Calculated properties

When the clean α-Al₂O₃(0001) surface with an adsorbed Zn_4 cluster (lowest-energy isomer identified, without surface reaction) is calculated with r2SCAN+rVV10 (remark: this method missed its lab check), the binding energy per atom against isolated adatoms (positive if bound) is 0.48 eV, the energy to detach one atom as an isolated adatom is 0.80 eV, the energy per atom relative to the bulk metal is 0.83 eV, the binding energy per atom against free atoms (positive if bound) is 0.86 eV and the energy to split into adsorbed clusters of 2 and 2 atoms is 0.83 eV.

When the gas-phase dissociative ionization e⁻ + HfCl4(SMe2) → HfCl4 + Me2S⁺ + 2 e⁻ is calculated with r2SCAN-D4//ωB97X-D3(BJ) (remark: not checked against measurements), the thermochemical threshold energy at 0 K is 9.14 eV.

When Si₂H₆* → SiH₃SiH₂* + H* on Mo(110) precovered with 10.7 F/nm² (slab area 1.12 × 10⁻¹⁴ cm² per cell) is calculated with rev-vdW-DF2 (remark: the layer has a lower arrangement that the search missed), the Si-H distance in the transition state (breaking bond) is 1.71 Å, the magnitude of the transition state's imaginary frequency (rigid slab) is 66 cm-1, the net Bader charge on the adsorbate in the transition state is -0.02 e and the zero-point correction to the forward barrier is -0.01 eV.

We ran r2SCAN on r2SCAN+rVV10 geometries on the reaction B-O + HCl → B-Cl + H-O of one molecule with one B-O bond in borophosphosilicate glass with three B and two P to 14 Si (modelled as Si28B6P4O75) (mean over 3 typical bonds) (remark: the same calculation in r2SCAN+rVV10 missed its lab check on reaction energies; the glass is a bond-switching model; at some sites the attacked bond doesn't fully break) and found that its reaction energy (from the free gas and the empty glass, negative if favourable) is 0.73 eV.

When ZnCl₂_ads on ruthenium (0001) is calculated with r2SCAN+rVV10//rev-vdW-DF2 (remark: the same calculation in rev-vdW-DF2 missed its lab check on binding energies; some starts fell apart, so it may be short-lived), the harmonic free energy of adsorption at 10 Pa (200 °C) is -1.14 eV, the harmonic free energy of adsorption at 10 Pa (300 °C) is -0.92 eV and the harmonic free energy of adsorption at 10 Pa (400 °C) is -0.70 eV.

When the electron-induced dipolar dissociation of gaseous RuHCl₃ into Cl⁻ and RuHCl₂⁺ is calculated with PBE0-D3(BJ)//ωB97X-D3(BJ) (remark: not checked against measurements; a ground state's spin is unsure), the thermochemical threshold energy at 0 K is 8.55 eV.

When a two-atom system of uncharged H and Cd in free space (most stable electronic state found, E = 0 for the dissociated atoms) is calculated with scalar-relativistic r2SCAN (remark: not checked against measurements), the interaction energy (0.6 Å apart) is 61.58 eV, the interaction energy (0.7 Å apart) is 36.06 eV, the interaction energy (0.8 Å apart) is 21.79 eV, the interaction energy (0.9 Å apart) is 13.22 eV, the interaction energy (1 Å apart) is 7.852 eV and the interaction energy (1.1 Å apart) is 4.406 eV.

When perovskite-phase BaSnO₃ (I4/mcm film in (001) orientation, strained -2% along both in-plane directions) is calculated with r2SCAN+rVV10 (remark: not checked against measurements), the strain energy relative to the stress-free cell is 62.9 meV per formula unit and the mean in-plane stress (positive if tensile) is -7.3 GPa.

When interstitial N (Nᵢ) diffusion in orthorhombic RhSi (rhodium silicide) (Pnma, no. 62) (fastest diffusion direction [010], 1 bar N₂, dilute limit assumed, compound formation neglected) is calculated with PBEsol + harmonic transition-state theory on rescaled r2SCAN geometries and vibrations (remark: not checked against measurements), the log10 of the permeability in atoms/(m s) (100 °C) is -21.0, the log10 of the permeability in atoms/(m s) (400 °C) is -3.8 and the log10 of the permeability in atoms/(m s) (800 °C) is 4.2.

When the (Hᵢ–Hf_Si) defect complex in alpha-quartz silica (P3₂21, no. 154) (total magnetic moment 1 μB for q = 0 and 0 μB for q = -1, metastable configuration at q = 0) is calculated with r2SCAN (remark: one charge is never the lowest (negative U); this method missed its lab check), the transition level above valence band (0/-1) is 3.15 eV and the transition level below conduction band (0/-1) is 3.46 eV.

When the gas-phase reaction TaO(OiPr)3 → TaO(OiPr)2 + OiPr is calculated with a collision-limit estimate on CCSD(T)//PBE0-D3(BJ) (remark: not checked against measurements), the log10 of an upper bound on the high-pressure rate constant in s⁻¹ (200 °C) is -34.0, the log10 of an upper bound on the high-pressure rate constant in s⁻¹ (300 °C) is -24.3 and the log10 of an upper bound on the high-pressure rate constant in s⁻¹ (400 °C) is -17.5.

We ran HISS on amorphous Ga₂O₃ containing one interstitial N₂ molecule (site next to a void, relaxing at q = 0 to an N₂ molecule with no N–metal bonds, Fermi level at the CBM, referenced to gas-phase N₂) (remark: a learned potential made the glass; not checked against measurements; without dispersion; one site in one model) and found that its formation energy (charge 0) is 1.15 eV.

When La-doped polar orthorhombic ZrO₂ (Pca2₁) with La on 12.5% of cation sites and charge-compensating vacancies on 3.12% of O sites (zero pressure, one Zr₂₈La₄O₆₂ SQS) is calculated with r2SCAN (remark: the polar phase is strongly distorted), the mean static permittivity (at fixed strain) is 30.6, the static permittivity along the long axis a (at fixed strain) is 24.3, the static permittivity along b (at fixed strain) is 32.0 and the static permittivity along the polar axis c (at fixed strain) is 35.6.

When a Zn atom (bonded to 4 O; 2.51 Å from the defect) at an O vacancy holding two H (charge +2; as one H on metal and a hydroxyl; the missing O was bonded to 2 In and 2 Zn; nearest metals Zn at 1.9 Å, In at 2.0 Å, In at 2.3 Å, Zn at 3.0 Å and Zn at 3.5 Å) in amorphous indium zinc oxide with an atomic In:Zn ratio of 1:2 is calculated with r2SCAN (remark: such values missed their lab check; a learned potential made the glass), the quadrupole coupling C_Q of ⁶⁷Zn is -22.5 MHz and the field-gradient asymmetry η is 0.41.

When an O atom (bonded to 1 In and 2 Ga; 3.21 Å from the defect) at interstitial H (charge -1; as H on metal; nearest metals Zn at 1.7 Å, Zn at 1.8 Å, Zn at 2.9 Å, In at 3.0 Å and Ga at 3.6 Å) in amorphous InGaZnO₄ with a low mass density of 5.24 g cm⁻³ is calculated with r2SCAN (remark: such values missed their lab check; a learned potential made the glass; usually not the lowest form at this charge; includes a lasting rearrangement of the glass), the quadrupole coupling C_Q of ¹⁷O is 6.28 MHz and the field-gradient asymmetry η is 0.10.

We ran r2SCAN+rVV10 with HSE06 band edges on Rh on W's site in 2H-WS2 (P63/mmc) and found that its zero phonon line (hole capture at charge -1) is 0.79 eV, its relaxation energy (hole capture at charge -1) is 0.11 eV, its mean phonon energy (hole capture at charge -1) is 21 meV, its lower bound on the Huang Rhys factor (hole capture at charge -1) is 5.4, its classical barrier to nonradiative capture (hole capture at charge -1) is 1.01 eV and its emission width at 300 K (hole capture at charge -1) is 0.19 eV.